Simulation summary

Task: estimate the vdW-DF result for CdHgSSe (P3m1, trigonal) (remark: without LO-TO splitting).
Answer: highest phonon wavenumber at q = 0 (without LO–TO splitting) 279 1/cm

Task: estimate the MACE-MPA-0 (machine-learned potential) result for the Pt-Ni-Cu compound PtNi4Cu5 (P4/mmm, tetragonal) (remark: without LO-TO splitting).
Answer: highest phonon wavenumber at q = 0 (without LO–TO splitting) 242 1/cm

Q: What does PBE+D3(BJ) give for ordered In0.5Ga0.5Se (P6_3mc, hexagonal) (remark: without LO-TO splitting)?
A: The highest phonon wavenumber at q = 0 (without LO–TO splitting) is 270 1/cm.

Q: What does SevenNet-l3i5 (machine-learned potential) give for Si3C5 (P-43m, cubic) (remark: without LO-TO splitting)?
A: The highest phonon wavenumber at q = 0 (without LO–TO splitting) is 853 1/cm.